Simulation summary

V3Al2C [P4132], B substituting for C, 1 in 4 by r²SCAN+D3(BJ)-ATM → ΔE_sub 0.58 eV
ruthenium monosulfide, neutral missing ruthenium atom (V_Ru) in a sheet, 36-atom cell by r²SCAN+SOC → D(E) averaged from about 0.4 eV below to about 0.4 eV above EF 0.314 states/eV per atom
LiRbO [Pnma, No. 62], arsenic incorporated on the oxygen sublattice (As_O), 1 in 8 by SCAN+rVV10 → net spin magnetization integrated over the cell 1 μ_B, highest spin magnetic moment among all atomic sites 0.334 μ_B
Au5Ag [P-6m2], Pt substituting for Ag, 1 in 4 by HSE06 hybrid DFT → ΔE_sub 0.14 eV
Fe2V6Zr [C2/m, No. 12] by r2SCAN meta-GGA → D(E) averaged from about 0.4 eV below to about 0.4 eV above EF 0.904 states/eV per atom
AgRb2Br3 [Pnma, No. 62], mercury incorporated on the silver sublattice (Hg_Ag), 1 in 8 by r2SCAN meta-GGA (remark: doubtful: a missing or small moment may come from starting with too little spin, or none) → ΔE_sub 0.94 eV
palladium diselenide [Pa-3, No. 205], oxygen incorporated on the selenium sublattice (O_Se), 1 in 16 by BEEF-vdW → ΔE_sub -0.08 eV
In7As6Sb [P1, No. 1], neutral missing indium atom (V_In) (site 1 of 7), 28-atom cell, from the pure elements by HSE06 hybrid DFT (remark: doubtful: it includes the strain energy of another functional's geometry) → defect formation energy 3.82 eV